DFT results

Task: estimate the r2SCAN result for Au6 Cu2 Mg1 (C2/m, No. 12).
Answer: unsigned quadrupole coupling constant (QCC) of Cu 4.22 MHz and highest Cu NQR frequency 2.12 MHz

Task: estimate the r2SCAN result for Ca1 In8 Mn4 (I4/mmm, No. 139).
Answer: unsigned quadrupole coupling constant (QCC) of Mn 17.8 MHz and highest Mn NQR frequency 5.35 MHz

Q: What does r2SCAN give for Al1 Cu1 Zn2 (Pmmn, No. 59)?
A: The unsigned quadrupole coupling constant (QCC) of Zn is 6.54 MHz, the highest Zn NQR frequency is 1.93 MHz, the V_zz(Al) is 1.36 ×10²¹ V/m², the asymmetry parameter of the electric field gradient at Al is 0.24, the unsigned quadrupole coupling constant (QCC) of Al is 4.82 MHz and the highest Al NQR frequency is 1.43 MHz.

Task: estimate the r2SCAN result for Ba1 Ge1 Pd1 Sn2 (I4mm, No. 107).
Answer: unsigned quadrupole coupling constant (QCC) of Pd 42.2 MHz, highest Pd NQR frequency 12.7 MHz, V_zz(Sn) 17.4 ×10²¹ V/m², asymmetry parameter of the electric field gradient at Sn 0.43, V_zz(Ge) -6.13 ×10²¹ V/m² and asymmetry parameter of the electric field gradient at Ge 0.00

Task: estimate the r2SCAN result for Al4 Ga2 Ni1 Y1 (P4/mmm, No. 123).
Answer: unsigned quadrupole coupling constant (QCC) of Al 7.36 MHz and highest Al NQR frequency 2.08 MHz

Task: estimate the r2SCAN result for SrCaPd2Ga2 (P-3m1).
Answer: unsigned quadrupole coupling constant (QCC) of Ca 0.876 MHz, highest Ca NQR frequency 0.188 MHz, V_zz(Pd) 6.19 ×10²¹ V/m², asymmetry parameter of the electric field gradient at Pd 0.00, unsigned quadrupole coupling constant (QCC) of Pd 98.8 MHz and highest Pd NQR frequency 29.6 MHz

Q: What does r2SCAN+rVV10 give for C30H32N4O2S2 (P-1, No. 2)?
A: The unsigned quadrupole coupling constant (QCC) of S is 34.1 MHz and the highest S NQR frequency is 18.8 MHz.

Task: estimate the r2SCAN result for Cu6 Pd1 Pt2 (R-3m, No. 166).
Answer: unsigned quadrupole coupling constant (QCC) of Cu 12.9 MHz and highest Cu NQR frequency 6.45 MHz

Task: estimate the r2SCAN+U result for La2CoCrO6 (P21/c).
Answer: unsigned quadrupole coupling constant (QCC) of Co 20.7 MHz, highest Co NQR frequency 4.42 MHz, V_zz(Cr) -0.21 ×10²¹ V/m², asymmetry parameter of the electric field gradient at Cr 1, unsigned quadrupole coupling constant (QCC) of Cr 0.752 MHz and highest Cr NQR frequency 0.434 MHz

Task: estimate the r2SCAN result for Ga1 La1 Si2 (P-3m1, No. 164).
Answer: unsigned quadrupole coupling constant (QCC) of Ga 4.70 MHz and highest Ga NQR frequency 2.35 MHz

Q: What does r2SCAN+U give for B2 O6 Pu1 Rb2 (R-3m, No. 166)?
A: The unsigned quadrupole coupling constant (QCC) of B is 2.62 MHz, the highest B NQR frequency is 1.31 MHz, the V_zz(O) is -6.72 ×10²¹ V/m², the asymmetry parameter of the electric field gradient at O is 0.64, the unsigned quadrupole coupling constant (QCC) of O is 4.16 MHz and the highest O NQR frequency is 1.17 MHz.

Q: What does r2SCAN give for Ru2 Si1 Zr1 (Cmcm, No. 63)?
A: The unsigned quadrupole coupling constant (QCC) of Zr is 10.1 MHz, the highest Zr NQR frequency is 2.74 MHz, the V_zz(Si) is 2.02 ×10²¹ V/m² and the asymmetry parameter of the electric field gradient at Si is 0.59.

Q: What does r2SCAN give for Sc2InAl (Cmmm)?
A: The unsigned quadrupole coupling constant (QCC) of In is 236 MHz, the highest In NQR frequency is 39.2 MHz, the V_zz(Al) is -2.54 ×10²¹ V/m², the asymmetry parameter of the electric field gradient at Al is 0.16, the unsigned quadrupole coupling constant (QCC) of Al is 8.99 MHz and the highest Al NQR frequency is 2.68 MHz.

Q: What does r2SCAN give for BaCu2CrS4 (I222)?
A: The unsigned quadrupole coupling constant (QCC) of Cu is 44.1 MHz, the highest Cu NQR frequency is 22.0 MHz, the V_zz(Cr) is 1.73 ×10²¹ V/m², the asymmetry parameter of the electric field gradient at Cr is 0.80, the unsigned quadrupole coupling constant (QCC) of Cr is 6.28 MHz and the highest Cr NQR frequency is 3.46 MHz.

Q: What does r2SCAN give for Ba1 Cr1 N3 (P21/m, No. 11)?
A: The unsigned quadrupole coupling constant (QCC) of Cr is 2.99 MHz and the highest Cr NQR frequency is 1.53 MHz.

Task: estimate the r2SCAN result for Mg1 N1 Ni1 Rh2 (P4/mmm, No. 123).
Answer: unsigned quadrupole coupling constant (QCC) of Ni 27.4 MHz, highest Ni NQR frequency 13.7 MHz, V_zz(Rh) 5.84 ×10²¹ V/m², asymmetry parameter of the electric field gradient at Rh 0.81, V_zz(N) -1.31 ×10²¹ V/m² and asymmetry parameter of the electric field gradient at N 0.00